- amorphous InGaZnO₄ generated with a cooling rate of 270 K/ps, Zn atom (bonded to 4 O; 3.68 Å from the defect) at an O vacancy (charge 0; the missing O was bonded to 1 In, 1 Ga and 1 Zn; nearest metals Ga at 1.6 Å, In at 2.4 Å, Zn at 2.5 Å, Zn at 2.8 Å and In at 3.0 Å): r²SCAN (remark: such values missed their lab check; a learned potential made the glass; it may ionize in a larger cell) quadrupole coupling C_Q of ⁶⁷Zn 18.8 MHz, field-gradient asymmetry η 0.79